Simulation summary

Q: What does HSE06+D3(BJ) give for interstitial H near the interface of amorphous Al2O3 on monolayer WSe2 (0.4 Å into the monolayer WSe2 from interface 2, bonded to 1 O at charge +1, bonded to 1 Al at charge -1) (remark: one site in one model; one charge is only metastable; includes a wider rearrangement of the stack; not converged with the cell's size; its depth differs with its charge; this method missed its lab check; includes rebonding)?
A: The vertical 0 → +1 transition level above the valence band maximum of monolayer WSe2 is 0.17 eV, the lattice relaxation energy following the vertical 0 → +1 transition is 2.50 eV and the mass-weighted displacement ΔQ between charge states +1 and 0 is 12.2 amu^½ Å.